CoSi(100) surface [P2<sub>1</sub>/c], d<sub>slab</sub> = 7.6 Å
functional: HSE06
WF: 4.59 eV
observed: CoSi (P213): work function 4.87 eV (polycrystal)

URuB<sub>4</sub>(010) surface [Cmmm], d<sub>slab</sub> = 4.7 Å
functional: HISS
WF: 3.87 eV

TiZn<sub>3</sub>, (0001) slab, ~8 Å thick
functional: r2SCAN
WF: 4.02 eV

CaPtSiGe<sub>2</sub>(100) surface [I4mm], d<sub>slab</sub> = 4.4 Å
functional: r2SCAN
WF: 4.40 eV

YZrCo2 [P4/mmm], (110) surface, 9.0 Å film
functional: LDA
WF: 3.78 eV

NiAu<sub>2</sub>Zn, (110) slab, ~8 Å thick
functional: rev-vdW-DF2
WF: 5.11 eV

TaPd<sub>3</sub>(100) surface [Pmmn], d<sub>slab</sub> = 6.8 Å
functional: rMS-RPBEl
WF: 4.62 eV

Co3PtPd2 [C2/m], (100) surface, 10.9 Å film
functional: HSE12s
WF: 4.33 eV

Y3Pd2Sn3 [P-62m], (10-10) surface, 13.1 Å film
functional: r2SCAN
WF: 3.61 eV

Pd<sub>7</sub>InGe<sub>2</sub>(100) surface [I4/mmm], d<sub>slab</sub> = 8.0 Å
functional: rev-vdW-DF2
WF: 4.70 eV

MgCoGa<sub>2</sub>(010) surface [P2<sub>1</sub>/c], d<sub>slab</sub> = 7.1 Å
functional: PBEsol
WF: 4.44 eV

LaCuIn<sub>3</sub>(100) surface [I4mm], d<sub>slab</sub> = 4.5 Å
functional: r2SCAN
WF: 4.09 eV

ScRu4Sn6 [I-42m], (100) surface, 10.2 Å film
functional: LDA
WF: 4.28 eV

Mo<sub>2</sub>Pd<sub>3</sub>(110) surface [I4/mmm], d<sub>slab</sub> = 5.8 Å
functional: r2SCAN
WF: 4.55 eV

Ta<sub>5</sub>Mo(100) surface [C2/m], d<sub>slab</sub> = 4.9 Å
functional: r2SCAN+SOC
WF: 3.75 eV

ZrTa<sub>2</sub>N(100) surface [P4/nmm], d<sub>slab</sub> = 9.9 Å
functional: r2SCAN
WF: 3.54 eV

Mg<sub>4</sub>YPt<sub>2</sub>(001) surface [P4<sub>2</sub>/mnm], d<sub>slab</sub> = 6.7 Å
functional: PBEsol
WF: 3.78 eV

TaSn(001) surface [P2<sub>1</sub>3], d<sub>slab</sub> = 10.8 Å
functional: rMS-RPBEl
WF: 3.95 eV

HfCrSi(100) surface [Pnma], d<sub>slab</sub> = 13.3 Å
functional: vdW-DF2
WF: 3.86 eV

P, O substituting for P in a sheet, 1 in 48
functional: PBEsol
WF: 4.68 eV

SrIrGe<sub>3</sub>(100) surface [I4mm], d<sub>slab</sub> = 13.3 Å
functional: SG4
WF: 3.77 eV

CoSe<sub>2</sub>, (100) slab, approximately 9 Å thick, with Te on the outermost Se sites
functional: HSE06
WF: 4.91 eV

Ta<sub>4</sub>WCr(110) surface [P4/mmm], d<sub>slab</sub> = 9.0 Å
functional: PBEsol
WF: 4.73 eV

HfFe<sub>4</sub>Ge<sub>6</sub>(001) surface [I-42m], d<sub>slab</sub> = 8.6 Å
functional: r2SCAN+rVV10
WF: 5.15 eV